{"compound": "Ca3PbCu4As4F4", "space_group": "I4mm", "method": "MS-PBEl", "remark": "doubtful: it includes the strain energy of another functional's geometry", "energy of mixing from CaCuAsF and PbCuAsF in the P4/nmm structure [meV/atom]": -14.84}
{"compound": "NiPdSn2", "space_group": "P4mm, No. 99", "method": "r2SCAN", "volume [Å³/atom]": 18}
{"compound": "Rh2Zn", "space_group": "I4/mmm, No. 139", "method": "r2SCAN", "lattice constant a [Å]": 2.732, "lattice constant c [Å]": 10.98, "density [g/cm³]": 10.99, "mean distance to the nearest neighbour [Å]": 2.656, "shortest distance between two atoms [Å]": 2.651}
{"compound": "Ag3Hf3Pt2", "space_group": "P-62m, No. 189", "method": "rev-vdW-DF2", "density of states within about 0.4 eV of the Fermi level [states/eV per atom]": 0.534}
{"compound": "HfZrAg2", "system": "(110) film, about 7 Å thick, with Ti for the outermost Zr", "method": "HISS", "calculated band gap [eV]": 0.0}
{"compound": "Ag2In2STe3", "space_group": "C2", "system": "P substituting for S, 1 in 4", "method": "r2SCAN+rVV10", "substitution energy [eV]": 1.6}
{"compound": "scheelite-type NaO4Re", "system": "(101) face, 9.8 Å thick", "method": "r2SCAN", "ionization energy [eV]": 7.4}
{"compound": "ILaTl", "space_group": "P-3m1, No. 164", "system": "nanosheet, layer number N = 1", "method": "LDA", "formation energy [eV/atom]": -1.2}
{"compound": "Ag2Au", "space_group": "Immm, No. 71", "system": "(100) face, 10.0 Å thick", "method": "PBEsol", "surface energy [J/m2]": 1.2}
{"compound": "BaSi2", "space_group": "P6/mmm, No. 191", "system": "substitutional palladium on the silicon site (Pd_Si), site fraction 1/24", "method": "MACE-MPA-0 (machine-learned potential)", "substitution energy [eV]": -1.9}
{"compound": "In3LaY2", "space_group": "P4/mmm, No. 123", "method": "HSE06", "calculated band gap [eV]": 0.0}
{"compound": "CsRbSe4Y2", "space_group": "P-6m2, No. 187", "system": "neutral missing selenium atom (v_Se) (site 2 of 2), supercell size: 32 atoms, reference: pure elements", "method": "HSE06", "remark": "doubtful: it includes the strain energy of another functional's geometry", "formation energy [eV]": 4.9}
{"compound": "Al12W", "space_group": "Im-3, No. 204", "system": "substitutional sodium on the aluminum site (Na_Al), site fraction 1/24", "method": "HSE06", "density of states within about 0.4 eV of the Fermi level [states/eV per atom]": 0.312}
{"compound": "La2Mg3Zn3", "space_group": "R3m, No. 160", "system": "(11-20) face, 10.0 Å thick", "method": "HSE06", "calculated band gap [eV]": 0.0}
{"compound": "FeH2O5P", "space_group": "C2/c, No. 15", "system": "substitutional nitrogen on the oxygen site (N_O) (next to 2 H), 3.33% N substitution", "method": "TASK", "remark": "not the ground state", "net spin moment of the cell [μB]": 28.95, "largest spin moment on one atom [μB]": 4.305}
{"compound": "Al2Ga3NP4", "space_group": "Cm, No. 8", "system": "(010) face, 3.7 Å thick", "method": "LDA", "electron affinity [eV]": 3.8}